Relaxed structures from a DFT study of an As dangling bond (backed by two Ga and one As) near the interface of Al2O3 on As-terminated GaAs(001)

They can include metastable forms and reference structures, such as a clean host or a free molecule. Learned potentials proposed many of the starting structures, and made any amorphous part.

A reaction's end (Al56As56Ga48H5O79, net moment 1 μB), relaxed in r2SCAN:
244
Lattice="11.3358 0 0 0 11.3358 0 -0.0883 -0.3394 31.3893" pbc="T T T"
As 9.625 3.465 0.06
As 3.636 3.525 0.275
As 1.127 6.532 0.279
As 7.538 7.305 0.311
As 0.873 0.401 0.385
H 0.062 5.476 0.525
As 10.327 10.02 0.558
As 4.858 10.15 0.738
As 6.568 0.587 0.921
Ga 8.582 5.283 1.404
Ga 11.169 2.522 1.631
Ga 2.711 5.273 1.699
Ga 5.386 2.679 1.755
Ga 0.044 8.069 1.819
Ga 5.903 8.179 1.881
Ga 2.763 11.019 1.888
Ga 8.583 10.941 2.083
As 7.081 3.971 3.008
As 4.247 6.739 3.054
As 9.848 6.68 3.127
As 1.326 3.851 3.161
As 4.134 1.166 3.286
As 9.947 1.161 3.299
As 1.451 9.485 3.255
As 7.153 9.538 3.454
Ga 5.662 5.329 4.5
Ga 8.424 2.574 4.579
Ga 11.283 5.298 4.564
Ga 2.881 8.072 4.62
Ga 0.015 10.973 4.637
Ga 2.726 2.545 4.686
Ga 8.559 8.046 4.72
Ga 5.618 11.04 4.664
As 7.067 1.119 6.029
As 9.869 3.926 6.031
As 4.242 3.951 6.001
As 1.411 6.683 6.006
As 7.042 6.682 6.048
As 4.23 9.56 6.036
As 1.389 1.056 6.081
As 9.954 9.546 6.058
Ga 5.641 2.526 7.433
Ga 11.286 2.485 7.446
Ga 0.037 8.127 7.444
Ga 5.659 8.156 7.444
Ga 8.498 10.993 7.425
Ga 2.829 5.318 7.461
Ga 8.471 5.307 7.476
Ga 2.824 10.975 7.474
As 9.921 6.734 8.849
As 7.086 9.573 8.849
As 4.254 1.082 8.851
As 9.897 1.064 8.873
As 1.397 3.885 8.859
As 7.059 3.898 8.885
As 4.239 6.755 8.872
As 1.416 9.544 8.879
Ga 2.827 2.475 10.279
Ga 8.483 2.483 10.29
Ga -0.02 5.308 10.274
Ga 5.668 5.35 10.282
Ga 2.824 8.148 10.312
Ga 8.508 8.148 10.263
Ga -0.015 10.959 10.274
Ga 5.687 11.016 10.265
As 1.415 1.026 11.673
As 7.107 1.064 11.724
As 4.248 3.933 11.665
As 9.868 3.929 11.703
As 1.398 6.705 11.704
As 7.122 6.732 11.709
As 4.264 9.601 11.671
As 9.893 9.554 11.704
Ga -0.034 2.462 13.018
Ga 5.704 8.198 13.048
Ga 5.715 2.57 13.066
Ga 2.823 5.294 13.13
Ga 11.272 8.091 13.102
Ga 2.864 10.991 13.127
Ga 8.485 5.321 13.226
Ga 8.517 10.97 13.167
As 4.279 1.205 14.44
As 1.373 3.809 14.438
As 4.334 6.766 14.444
As 9.95 1.093 14.514
As 1.425 9.458 14.456
As 7.059 3.892 14.65
As 7.038 9.569 14.578
As 9.952 6.708 14.662
Ga 0.199 11.069 15.819
Ga 5.685 -0.155 15.87
Ga 2.844 2.542 15.94
Ga 2.796 7.965 15.877
Ga 0.048 5.129 16.004
Ga 5.49 5.28 16.004
Ga 8.45 8.14 16.027
Ga 8.573 2.475 16.05
As 9.818 9.866 17.082
As 3.765 10.202 17.109
As 1.907 0.674 17.343
As 3.732 4.333 17.436
As 1.922 6.088 17.354
As 7.125 1.004 17.483
As 10.152 3.618 17.476
As 7.036 6.674 17.504
H 6.098 2.115 17.732
H 1.915 9.379 17.904
H 1.106 8.053 18.128
O 1.142 9.005 18.389
Al 8.706 5.201 18.59
Al 9.993 9.86 19.469
Al 4.249 10.304 19.495
O 9.71 6.114 19.707
Al 6.372 7.417 19.721
O 10.77 8.352 20.045
O 5.058 8.758 20.016
O 5.343 0.324 20.09
O 8.179 4.324 20.141
O 8.365 10.153 20.097
O 2.612 10.409 20.213
O 2.714 1.998 20.277
O 2.245 7.516 20.289
Al 1.172 9.102 20.278
Al 7.242 0.129 20.361
O 5.467 3.259 20.431
O 0.035 10.693 20.379
Al 1.478 0.582 20.465
O 5.119 6.273 20.451
O 8.23 1.601 20.574
Al 4.429 1.81 20.584
O 0.251 1.971 20.627
O 0.335 4.628 20.623
Al 1.537 5.92 20.695
Al 3.94 7.574 20.723
Al 7.229 3.076 20.827
O 2.831 4.681 20.8
O 7.704 7.76 20.814
Al 1.522 3.282 20.947
Al 9.877 4.756 20.931
Al 9.537 7.414 20.953
Al 4.576 4.713 21.133
Al 9.976 1.661 21.295
Al 7.83 9.219 21.922
O 9.676 3.268 22.076
O 1.05 9.09 22.101
O 9.69 6.045 22.186
O 9.553 8.91 22.212
O 7.189 10.912 22.152
O 1.756 0.631 22.315
O 4.391 1.695 22.353
Al 10.914 10.109 22.381
O 10.123 0.396 22.499
O 1.305 6.371 22.462
O 3.765 7.722 22.458
O 6.996 2.91 22.605
O 1.473 3.452 22.89
O 4.836 4.538 22.853
Al 3.391 0.391 23.033
Al 2.039 7.931 22.951
O 4.148 10.252 22.995
O 6.657 8.517 23.204
Al 4.915 8.801 23.303
Al 8.556 3.061 23.43
Al 5.432 2.612 23.453
Al 1.345 1.818 23.591
Al 1.298 5.082 23.667
Al 7.501 0.228 23.784
Al 9.513 5.932 23.91
O 8.631 1.548 24.246
O 11.192 10.324 24.186
O 6.002 0.948 24.384
O 8.48 4.504 24.388
Al 10.042 0.404 24.534
O 2.743 1.144 24.513
O 8.728 7.381 24.48
O -0.044 1.801 24.616
Al 4.58 5.062 24.588
O 11.088 5.373 24.636
O 2.74 5.602 24.581
O 2.04 8.475 24.633
O 8.641 10.416 24.585
Al 6.716 7.66 24.852
O 4.929 3.326 24.953
O 6.27 5.927 25.039
O 4.906 8.229 24.971
Al 9.101 8.884 25.349
Al 0.766 9.499 25.383
Al 3.452 9.006 25.807
Al 7.488 4.89 25.854
Al 5.6 0.367 26.015
O 4.241 10.592 25.973
Al 2.847 0.539 26.192
O 7.555 8.521 26.282
O 10.718 8.74 26.292
Al -0.029 1.983 26.396
Al 2.705 6.034 26.365
O 1.904 10.326 26.379
O 10.296 0.512 26.511
O 4.123 5.043 26.491
Al 10.813 5.111 26.458
O 8.991 5.617 26.623
Al 4.71 3.39 26.729
O 4.45 1.519 26.848
O 1.695 1.858 26.829
O 6.983 0.063 26.941
O 10.611 3.467 26.966
O 6.539 3.83 26.97
O 1.112 5.616 26.967
O 3.129 7.682 26.964
Al 7.702 8.396 28.005
Al 11.108 8.683 28.108
Al 10.322 0.316 28.281
O 3.742 3.152 28.429
Al 8.832 5.649 28.404
O 7.415 6.728 28.499
Al 1.719 2.359 28.572
O 9.398 8.602 28.626
Al 6.935 0.136 28.657
O 11.193 1.773 28.738
Al 6.802 3.567 28.741
O 10.539 5.503 28.718
O 1.026 7.619 28.693
O 0.19 10.34 28.665
Al 4.436 1.396 28.753
Al 2.948 7.705 28.76
O 8.473 4.012 28.885
Al 1.033 5.737 28.907
O 5.133 -0.241 29
O 6.227 1.928 29.004
O 8.797 0.01 29.124
O 2.654 0.886 29.075
Al 10.539 3.539 29.087
O 2.898 5.898 29.082
O 1.063 3.894 29.154
O 7.098 9.53 29.238
O 4.836 7.785 29.286
O 5.651 4.856 29.401
O 2.938 9.425 29.377
Al 3.891 4.49 29.635
Al 1.744 10.74 29.561
Al 6.097 6.564 29.744
Al 4.755 9.541 29.736
Al 8.794 9.725 29.968
H 6.859 0.413 30.855

A reaction's end (Al56As56Ga48H5O79, net moment 1 μB), relaxed in r2SCAN:
244
Lattice="11.3358 0 0 0 11.3358 0 -0.0883 -0.3394 31.3893" pbc="T T T"
As 9.623 3.472 0.061
As 3.632 3.529 0.283
As 1.122 6.536 0.275
As 7.539 7.316 0.31
As 0.87 0.408 0.384
H 0.058 5.483 0.536
As 10.326 10.029 0.563
As 4.858 10.161 0.741
As 6.569 0.597 0.918
Ga 8.584 5.296 1.4
Ga 11.171 2.534 1.628
Ga 2.712 5.287 1.696
Ga 5.388 2.689 1.753
Ga 0.044 8.084 1.812
Ga 5.905 8.194 1.879
Ga 2.762 11.034 1.885
Ga 8.582 10.957 2.08
As 7.08 3.989 3.002
As 4.245 6.758 3.048
As 9.848 6.697 3.121
As 1.324 3.869 3.156
As 4.132 1.182 3.282
As 9.945 1.178 3.295
As 1.45 9.501 3.25
As 7.152 9.555 3.452
Ga 5.661 5.349 4.492
Ga 8.424 2.596 4.571
Ga 11.282 5.318 4.556
Ga 2.882 8.094 4.614
Ga 0.015 10.992 4.628
Ga 2.725 2.567 4.678
Ga 8.561 8.065 4.713
Ga 5.616 11.061 4.656
As 7.063 1.145 6.017
As 4.238 3.977 5.99
As 9.865 3.952 6.023
As 1.407 6.708 5.994
As 7.039 6.707 6.038
As 4.226 9.588 6.03
As 9.951 9.57 6.048
As 1.386 1.082 6.071
Ga 11.284 2.513 7.434
Ga 5.637 2.555 7.418
Ga 2.825 5.349 7.445
Ga 0.036 8.154 7.431
Ga 5.659 8.186 7.432
Ga 8.495 11.021 7.41
Ga 8.468 5.335 7.466
Ga 2.822 11.007 7.465
As 4.25 1.121 8.841
As 1.392 3.922 8.843
As 9.914 6.769 8.836
As 7.082 9.608 8.836
As 9.891 1.094 8.856
As 7.051 3.929 8.871
As 4.232 6.79 8.854
As 1.412 9.576 8.864
Ga 8.504 8.187 10.249
Ga 5.683 11.054 10.25
Ga 2.824 2.523 10.264
Ga 8.476 2.513 10.269
Ga -0.025 5.345 10.257
Ga 5.659 5.388 10.26
Ga 2.826 8.189 10.294
Ga -0.022 10.99 10.252
As 1.408 1.067 11.64
As 7.102 1.101 11.709
As 4.241 3.987 11.659
As 9.855 3.968 11.675
As 1.396 6.748 11.683
As 7.104 6.776 11.685
As 4.261 9.644 11.655
As 9.889 9.592 11.691
Ga 11.283 2.49 12.974
Ga 5.711 2.617 13.044
Ga 5.7 8.245 13.036
Ga 2.825 5.367 13.123
Ga 11.28 8.134 13.082
Ga 2.857 11.045 13.097
Ga 8.46 5.359 13.187
Ga 8.51 11.005 13.154
As 4.28 1.249 14.411
As 1.363 3.84 14.384
As 1.408 9.537 14.427
As 9.937 1.143 14.489
As 4.306 6.87 14.463
As 7.042 3.946 14.632
As 9.916 6.756 14.613
As 7.037 9.606 14.571
Ga 0.184 11.129 15.797
Ga 5.685 -0.106 15.851
Ga 2.832 2.581 15.897
Ga 11.259 5.102 15.893
Ga 2.867 8.247 15.919
Ga 8.55 2.512 16.023
Ga 5.493 5.36 15.987
Ga 8.458 8.185 16.026
As 1.953 6.14 16.975
As 9.841 9.892 17.074
As 3.782 10.287 17.117
As 1.904 0.738 17.318
As 3.703 4.397 17.388
As 7.125 1.047 17.462
As 10.153 3.627 17.457
As 7.056 6.69 17.506
H 6.092 2.153 17.713
H 1.496 9.809 17.966
H 1.518 6.397 18.389
O 1.036 9.081 18.39
Al 8.703 5.19 18.602
Al 10.033 9.824 19.448
Al 4.241 10.286 19.51
O 9.701 6.082 19.733
Al 6.368 7.4 19.731
O 5.036 8.724 19.998
O 5.362 0.296 20.091
O 8.178 4.282 20.132
O 10.733 8.32 20.086
O 8.385 10.125 20.088
Al 1.155 9.031 20.161
O 2.627 10.414 20.231
O 2.717 1.971 20.294
O 2.234 7.416 20.26
Al 7.261 0.088 20.378
O 5.463 3.229 20.434
O -0.002 10.696 20.431
Al 1.477 0.54 20.508
O 5.12 6.242 20.45
O 8.237 1.567 20.573
Al 4.433 1.772 20.599
O 0.259 1.951 20.644
O 0.342 4.612 20.648
Al 3.923 7.534 20.705
Al 7.23 3.037 20.826
O 2.834 4.652 20.837
Al 1.539 5.884 20.836
O 7.691 7.734 20.833
Al 9.873 4.727 20.948
Al 1.528 3.25 20.967
Al 9.524 7.388 20.981
Al 4.585 4.684 21.151
Al 9.982 1.618 21.3
Al 7.835 9.19 21.942
O 1.065 9.057 22.041
O 9.674 3.233 22.076
O 9.688 6.009 22.209
O 7.194 10.881 22.162
O 1.757 0.615 22.344
O 9.545 8.877 22.251
Al 10.924 10.077 22.339
O 4.398 1.662 22.366
O 3.756 7.704 22.44
O 10.112 0.37 22.522
O 1.301 6.363 22.543
O 6.997 2.874 22.604
O 1.475 3.44 22.92
O 4.849 4.512 22.868
Al 2.038 7.948 22.952
O 4.142 10.22 23.027
Al 3.393 0.364 23.053
O 6.654 8.489 23.215
Al 4.912 8.765 23.305
Al 8.557 3.028 23.432
Al 5.438 2.581 23.466
Al 1.354 1.804 23.615
Al 1.3 5.056 23.732
Al 7.505 0.201 23.796
Al 9.513 5.898 23.934
O 11.205 10.292 24.166
O 8.63 1.523 24.259
O 6.002 0.918 24.394
O 8.476 4.467 24.394
Al 10.051 0.372 24.51
O 2.754 1.128 24.532
O 8.72 7.347 24.494
O -0.044 1.778 24.624
Al 4.591 5.036 24.605
O 2.757 5.565 24.615
O 2.046 8.469 24.636
O 8.645 10.391 24.592
O 11.083 5.343 24.676
Al 6.719 7.63 24.86
O 4.936 3.299 24.966
O 6.273 5.897 25.048
O 4.901 8.19 24.972
Al 9.104 8.857 25.345
Al 0.766 9.488 25.384
Al 3.457 8.979 25.809
Al 7.487 4.854 25.858
Al 5.599 0.339 26.024
O 4.241 10.563 25.99
Al 2.846 0.516 26.21
O 7.554 8.503 26.284
O 10.719 8.72 26.292
Al -0.035 1.956 26.4
Al 2.726 6.003 26.394
O 1.897 10.312 26.392
O 10.303 0.481 26.518
O 4.148 5.02 26.517
Al 10.812 5.092 26.504
O 8.979 5.588 26.627
Al 4.719 3.362 26.741
O 1.691 1.84 26.84
O 6.983 0.042 26.949
O 4.45 1.493 26.859
O 10.607 3.437 26.99
O 6.545 3.797 26.981
O 1.129 5.581 26.98
O 3.134 7.662 26.973
Al 7.701 8.383 28.005
Al 11.108 8.664 28.108
Al 10.322 0.291 28.287
O 3.749 3.131 28.44
Al 8.824 5.635 28.403
O 7.412 6.716 28.503
Al 1.71 2.337 28.583
O 9.399 8.583 28.629
Al 6.936 0.116 28.664
O 10.541 5.492 28.678
O 1.027 7.599 28.694
O 0.189 10.317 28.676
Al 4.436 1.377 28.762
O 11.192 1.746 28.757
Al 6.804 3.548 28.753
Al 2.945 7.691 28.767
O 8.473 4.001 28.897
Al 1.038 5.718 28.91
O 5.133 -0.259 29.007
O 6.228 1.909 29.016
O 8.796 -0.009 29.132
O 2.654 0.869 29.083
Al 10.534 3.513 29.079
O 2.901 5.881 29.085
O 1.056 3.875 29.164
O 7.098 9.513 29.243
O 4.832 7.77 29.298
O 5.657 4.842 29.412
O 2.934 9.409 29.389
Al 3.897 4.475 29.637
Al 1.741 10.724 29.566
Al 6.096 6.553 29.749
Al 4.752 9.527 29.743
Al 8.793 9.703 29.973
H 6.861 0.423 30.853

A reaction's end (Al56As56Ga48H5O79, net moment 1 μB), relaxed in r2SCAN:
244
Lattice="11.3358 0 0 0 11.3358 0 -0.0883 -0.3394 31.3893" pbc="T T T"
As 9.63 3.475 0.064
As 3.639 3.528 0.28
As 1.131 6.537 0.276
As 7.547 7.321 0.302
As 0.877 0.409 0.383
H 0.068 5.483 0.539
As 10.333 10.029 0.557
As 4.866 10.162 0.739
As 6.578 0.598 0.915
Ga 8.596 5.302 1.404
Ga 11.182 2.537 1.63
Ga 2.724 5.288 1.697
Ga 5.4 2.692 1.753
Ga 0.057 8.087 1.815
Ga 5.918 8.198 1.881
Ga 2.773 11.036 1.886
Ga 8.594 10.958 2.081
As 7.095 3.991 3.003
As 4.262 6.757 3.049
As 9.864 6.699 3.126
As 1.339 3.87 3.16
As 4.148 1.183 3.284
As 9.96 1.178 3.297
As 1.465 9.502 3.252
As 7.168 9.557 3.454
Ga 5.68 5.351 4.497
Ga 8.442 2.598 4.576
Ga 11.301 5.321 4.564
Ga 2.901 8.095 4.616
Ga 0.034 10.994 4.633
Ga 2.744 2.568 4.684
Ga 8.579 8.069 4.72
Ga 5.635 11.063 4.664
As 7.085 1.145 6.025
As 9.887 3.95 6.03
As 4.26 3.976 5.996
As 1.432 6.71 6.001
As 7.061 6.707 6.045
As 4.248 9.585 6.036
As 1.407 1.079 6.078
As 9.972 9.573 6.056
Ga 11.306 2.509 7.445
Ga 5.662 2.557 7.428
Ga 0.063 8.159 7.439
Ga 5.684 8.185 7.443
Ga 8.52 11.023 7.424
Ga 2.852 5.349 7.455
Ga 8.493 5.335 7.475
Ga 2.845 11.004 7.475
As 4.278 1.116 8.847
As 1.42 3.917 8.85
As 9.946 6.768 8.84
As 7.11 9.605 8.848
As 9.918 1.093 8.875
As 7.08 3.927 8.883
As 4.263 6.785 8.868
As 1.438 9.576 8.88
Ga 2.851 2.514 10.273
Ga 8.504 2.514 10.291
Ga 0.007 5.343 10.264
Ga 5.695 5.386 10.28
Ga 2.855 8.184 10.309
Ga 8.542 8.186 10.259
Ga 0.005 10.99 10.28
Ga 5.713 11.055 10.263
As 1.438 1.072 11.666
As 7.133 1.096 11.729
As 4.275 3.97 11.666
As 9.889 3.976 11.689
As 1.427 6.736 11.697
As 7.153 6.771 11.699
As 4.29 9.644 11.663
As 9.919 9.584 11.714
Ga -0.028 2.505 13.004
Ga 5.758 8.263 13.033
Ga 5.738 2.606 13.069
Ga 2.86 5.343 13.131
Ga -0.024 8.116 13.103
Ga 2.888 11.037 13.118
Ga 8.513 5.365 13.223
Ga 8.542 11.004 13.184
As 4.318 1.228 14.443
As 1.407 3.837 14.43
As 4.383 6.832 14.421
As 1.442 9.515 14.443
As 9.991 1.131 14.509
As 7.096 3.924 14.648
As 7.083 9.587 14.594
As 9.969 6.757 14.674
Ga 2.946 8.184 15.848
Ga 0.184 11.063 15.845
Ga 5.719 -0.144 15.887
Ga 2.828 2.496 15.942
Ga -0.024 5.107 15.976
Ga 5.591 5.381 15.987
Ga 8.579 2.469 16.057
Ga 8.567 8.258 16.095
As 2.041 6.101 17.055
As 9.704 10.115 17.142
As 3.794 10.231 17.107
As 3.749 4.404 17.324
As 1.931 0.648 17.351
As 7.085 1.084 17.514
As 10.165 3.611 17.489
As 7.095 6.725 17.508
H 6.003 2.18 17.661
H 0.35 9.186 17.822
H 1.403 8.009 18.049
O 1.199 8.938 18.311
Al 8.705 5.193 18.595
Al 9.927 9.848 19.464
Al 4.215 10.268 19.493
O 9.711 6.085 19.725
Al 6.354 7.39 19.723
O 10.714 8.343 20.04
O 5.022 8.719 19.999
O 5.309 0.289 20.098
O 8.169 4.296 20.136
O 8.297 10.107 20.127
O 2.195 7.425 20.214
Al 1.123 9.057 20.214
O 2.586 10.36 20.211
O 2.699 1.969 20.279
Al 7.205 0.114 20.368
O 5.447 3.234 20.43
O 5.092 6.24 20.434
O 0.013 10.664 20.361
Al 1.462 0.541 20.463
O 8.217 1.573 20.588
Al 4.412 1.781 20.59
O 0.238 1.941 20.63
O 0.328 4.601 20.635
Al 3.893 7.532 20.679
Al 7.215 3.05 20.82
O 2.819 4.648 20.814
Al 1.522 5.875 20.794
O 7.68 7.715 20.827
Al 9.863 4.73 20.942
Al 1.508 3.243 20.954
Al 9.513 7.39 20.964
Al 4.566 4.687 21.145
Al 9.962 1.632 21.297
Al 7.807 9.206 21.905
O 9.666 3.241 22.078
O 1.027 9.042 22.06
O 9.685 6.018 22.199
O 9.525 8.885 22.22
O 7.158 10.898 22.165
O 1.745 0.605 22.316
O 4.379 1.672 22.359
O 3.725 7.707 22.415
Al 10.899 10.071 22.364
O 10.113 0.362 22.494
O 1.293 6.352 22.511
O 6.979 2.893 22.602
O 1.459 3.431 22.904
O 4.827 4.525 22.861
Al 3.379 0.366 23.038
Al 2.019 7.93 22.957
O 4.12 10.22 23.009
O 6.636 8.493 23.193
Al 4.892 8.764 23.28
Al 8.54 3.037 23.428
Al 5.423 2.585 23.462
Al 1.334 1.792 23.593
Al 1.288 5.051 23.71
Al 7.485 0.204 23.791
Al 9.502 5.906 23.923
O 8.621 1.523 24.239
O 11.184 10.292 24.173
O 5.989 0.931 24.393
O 8.467 4.477 24.39
Al 10.032 0.375 24.521
O 2.732 1.121 24.516
O 8.711 7.358 24.482
O -0.058 1.772 24.614
Al 4.576 5.044 24.598
O 2.737 5.575 24.601
O 2.025 8.464 24.634
O 8.631 10.395 24.588
O 11.075 5.349 24.659
Al 6.702 7.638 24.842
O 4.88 8.191 24.949
O 4.917 3.306 24.958
O 6.262 5.905 25.039
Al 9.087 8.861 25.346
Al 0.751 9.485 25.388
Al 3.445 8.984 25.799
Al 7.477 4.868 25.855
Al 5.588 0.345 26.021
O 4.232 10.567 25.978
Al 2.835 0.519 26.198
O 7.535 8.504 26.276
O 10.703 8.722 26.293
Al -0.044 1.959 26.394
Al 2.708 6.012 26.384
O 1.89 10.313 26.381
O 10.288 0.486 26.513
O 4.131 5.027 26.504
Al 10.803 5.095 26.487
O 8.974 5.597 26.623
Al 4.705 3.369 26.735
O 1.681 1.842 26.83
O 6.974 0.045 26.943
O 4.437 1.498 26.851
O 10.599 3.443 26.973
O 6.533 3.807 26.973
O 1.113 5.591 26.973
O 3.125 7.668 26.966
Al 7.688 8.384 28
Al 11.096 8.666 28.111
Al 10.311 0.294 28.285
O 3.74 3.137 28.432
Al 8.818 5.637 28.402
O 7.403 6.716 28.496
Al 1.701 2.34 28.573
O 9.385 8.585 28.626
Al 6.927 0.119 28.66
O 11.181 1.752 28.745
Al 6.795 3.553 28.745
O 10.532 5.492 28.689
O 1.019 7.603 28.691
O 0.182 10.322 28.67
Al 4.427 1.382 28.756
Al 2.94 7.694 28.762
O 8.465 4.001 28.89
Al 1.028 5.722 28.908
O 5.124 -0.254 29.001
O 6.219 1.913 29.006
O 8.786 -0.011 29.128
O 2.644 0.873 29.074
Al 10.527 3.519 29.083
O 2.893 5.883 29.076
O 1.051 3.877 29.155
O 7.083 9.515 29.236
O 4.825 7.771 29.294
O 5.649 4.845 29.406
O 2.93 9.412 29.384
Al 3.889 4.478 29.634
Al 1.736 10.727 29.563
Al 6.091 6.555 29.748
Al 4.75 9.529 29.74
Al 8.779 9.7 29.975
H 6.867 0.42 30.848

A reaction's end (Al56As56Ga48H5O79, net moment 1 μB), relaxed in r2SCAN:
244
Lattice="11.3358 0 0 0 11.3358 0 -0.0883 -0.3394 31.3893" pbc="T T T"
As 9.623 3.451 0.065
As 3.638 3.522 0.27
As 1.135 6.529 0.286
As 7.536 7.293 0.319
As 0.875 0.395 0.386
H 0.066 5.472 0.514
As 10.328 10.014 0.558
As 4.858 10.139 0.737
As 6.566 0.576 0.926
Ga 8.576 5.267 1.407
Ga 11.165 2.506 1.638
Ga 2.707 5.26 1.707
Ga 5.38 2.666 1.757
Ga 0.04 8.055 1.825
Ga 5.895 8.163 1.884
Ga 2.76 11.004 1.888
Ga 8.579 10.925 2.088
As 7.076 3.954 3.012
As 4.24 6.722 3.063
As 9.84 6.663 3.128
As 1.321 3.833 3.166
As 4.128 1.149 3.287
As 9.941 1.143 3.307
As 1.446 9.472 3.256
As 7.145 9.52 3.458
Ga 5.654 5.305 4.507
Ga 8.413 2.553 4.586
Ga 11.272 5.278 4.567
Ga 2.867 8.054 4.626
Ga 0.008 10.951 4.643
Ga 2.717 2.521 4.691
Ga 8.548 8.021 4.723
Ga 5.606 11.019 4.668
As 7.054 1.096 6.034
As 4.236 3.921 6.005
As 9.857 3.906 6.038
As 1.394 6.663 6.01
As 4.217 9.54 6.043
As 1.381 1.031 6.088
As 7.033 6.656 6.054
As 9.946 9.518 6.06
Ga 5.628 2.494 7.448
Ga 11.274 2.459 7.449
Ga 5.644 8.126 7.447
Ga 8.486 10.961 7.421
Ga 2.816 5.292 7.451
Ga 8.457 5.279 7.489
Ga 0.017 8.098 7.46
Ga 2.81 10.949 7.489
As 7.074 9.542 8.845
As 9.883 1.031 8.866
As 4.241 1.05 8.874
As 1.389 3.864 8.852
As 7.046 3.867 8.9
As 4.223 6.718 8.867
As 9.896 6.707 8.874
As 1.403 9.511 8.893
Ga 8.474 2.437 10.293
Ga 2.811 2.464 10.285
Ga -0.027 5.273 10.278
Ga 5.64 5.315 10.29
Ga 2.815 8.103 10.316
Ga 8.466 8.118 10.287
Ga 11.298 10.931 10.275
Ga 5.679 10.966 10.276
As 1.396 1.009 11.66
As 7.093 1.024 11.73
As 4.23 3.908 11.696
As 9.875 3.874 11.696
As 1.389 6.664 11.716
As 7.062 6.701 11.735
As 4.273 9.527 11.677
As 9.866 9.528 11.708
Ga -0.038 2.422 13.048
Ga 5.7 2.524 13.08
Ga 5.634 8.115 13.15
Ga 11.261 8.068 13.088
Ga 2.869 10.959 13.058
Ga 2.807 5.271 13.173
Ga 8.465 5.265 13.17
Ga 8.487 10.93 13.185
As 4.271 1.114 14.415
As 1.405 9.503 14.38
As 9.914 1.064 14.541
As 1.396 3.747 14.484
As 7.065 3.863 14.625
As 4.211 6.736 14.615
As 9.894 6.665 14.592
As 7.016 9.525 14.62
Ga 0.196 11.058 15.777
Ga -0.037 5.096 15.922
Ga 5.629 11.111 15.912
Ga 2.891 2.421 15.964
Ga 5.488 5.163 16.041
Ga 8.429 8.067 16.008
Ga 2.665 8.152 15.996
Ga 8.542 2.455 16.059
As 10.144 9.499 17.093
As 1.898 6.068 17.184
H 11.203 8.42 17.211
As 3.684 10.173 17.164
As 1.856 0.604 17.369
As 7.105 0.965 17.496
As 10.128 3.616 17.483
As 4.069 3.877 17.506
As 7.012 6.644 17.507
H 6.07 2.074 17.735
Al 8.673 5.194 18.599
H 11.268 6.179 18.79
O 0.913 6.257 18.825
Al 10.081 9.874 19.465
Al 4.262 10.3 19.512
O 9.748 6.136 19.665
Al 6.403 7.436 19.718
O 10.917 8.368 20.036
O 8.459 10.219 20.019
O 5.341 0.339 20.069
O 5.119 8.789 20.052
O 8.186 4.373 20.178
O 2.608 10.415 20.204
Al 7.283 0.153 20.281
O 2.715 2.031 20.277
O 2.339 7.651 20.293
Al 1.489 0.625 20.448
Al 1.253 9.134 20.426
O 0.095 10.696 20.388
Al 4.44 1.839 20.548
O 5.484 3.289 20.453
Al 1.498 5.99 20.55
O 5.155 6.296 20.465
O 8.239 1.641 20.572
O 0.25 1.99 20.628
O 2.817 4.741 20.725
Al 7.236 3.107 20.85
O 0.308 4.628 20.754
Al 4.002 7.609 20.771
O 7.762 7.81 20.776
Al 9.597 7.456 20.928
Al 1.526 3.323 20.96
Al 9.876 4.769 20.96
Al 4.556 4.738 21.113
Al 9.978 1.692 21.307
Al 7.858 9.229 21.928
O 9.664 3.286 22.101
O 7.229 10.919 22.1
O 9.67 6.094 22.163
O 9.597 8.94 22.165
O 1.086 9.126 22.198
O 1.765 0.646 22.307
O 4.4 1.71 22.327
O 1.327 6.416 22.395
Al 10.939 10.146 22.417
O 10.136 0.417 22.5
O 3.811 7.721 22.506
O 6.999 2.942 22.623
O 4.804 4.554 22.838
O 1.524 3.463 22.892
Al 3.407 0.409 23.016
Al 2.081 7.917 22.989
O 4.165 10.269 22.953
O 6.682 8.535 23.2
Al 4.942 8.838 23.319
Al 5.423 2.635 23.434
Al 8.553 3.084 23.454
Al 1.363 1.834 23.589
Al 1.31 5.117 23.594
Al 7.51 0.242 23.745
Al 9.517 5.967 23.888
O 8.632 1.562 24.247
O 11.19 10.348 24.215
O 6.008 0.949 24.357
O 8.491 4.54 24.393
O 2.762 1.153 24.503
O 2.73 5.656 24.55
O 8.748 7.417 24.473
Al 10.044 0.43 24.552
O -0.03 1.816 24.612
Al 4.572 5.082 24.572
O 11.101 5.403 24.584
O 8.644 10.428 24.564
O 2.061 8.489 24.663
O 4.944 3.347 24.941
Al 6.732 7.686 24.859
O 6.276 5.955 25.036
O 4.939 8.278 24.988
Al 9.117 8.912 25.358
Al 0.783 9.518 25.398
Al 3.471 9.029 25.826
Al 7.498 4.926 25.859
Al 5.617 0.389 25.999
O 4.253 10.618 25.966
Al 2.862 0.561 26.188
Al 2.69 6.063 26.342
O 7.577 8.538 26.289
O 10.73 8.762 26.301
Al -0.016 2.006 26.395
Al 10.826 5.123 26.397
O 1.92 10.351 26.391
O 10.299 0.537 26.507
O 4.1 5.054 26.461
O 9.018 5.646 26.626
Al 4.714 3.413 26.718
O 4.466 1.541 26.838
O 1.71 1.879 26.82
O 6.994 0.084 26.934
O 10.625 3.497 26.932
O 6.54 3.863 26.966
O 1.096 5.654 26.955
O 3.143 7.695 26.968
Al 7.716 8.403 28.012
Al 11.116 8.7 28.118
Al 10.329 0.339 28.279
O 3.749 3.169 28.421
Al 8.855 5.658 28.41
O 7.429 6.733 28.499
Al 1.735 2.379 28.562
O 9.409 8.616 28.633
Al 6.943 0.153 28.65
Al 4.447 1.412 28.746
O 11.199 1.802 28.719
Al 6.809 3.584 28.736
O 1.035 7.635 28.699
O 0.196 10.362 28.663
O 10.544 5.51 28.785
Al 2.958 7.714 28.763
O 8.482 4.019 28.876
Al 1.034 5.754 28.907
O 5.143 -0.227 28.996
O 6.235 1.944 28.997
O 8.804 0.028 29.119
O 2.663 0.901 29.065
Al 10.551 3.564 29.115
O 1.078 3.91 29.148
O 2.902 5.91 29.081
O 7.108 9.544 29.238
O 4.848 7.796 29.283
O 5.653 4.867 29.396
O 2.949 9.439 29.371
Al 3.893 4.501 29.636
Al 1.756 10.755 29.556
Al 6.106 6.571 29.744
Al 4.767 9.553 29.733
Al 8.803 9.746 29.967
H 6.86 0.402 30.859
